DFT results

* Mg$_6$La$_4$CdAg intermetallic (space group Fmm2, No. 42): SevenNet-l3i5 (machine-learned potential) wavenumber of the lowest-lying optical phonon at the Brillouin zone centre (negative if imaginary) -55.39 cm-1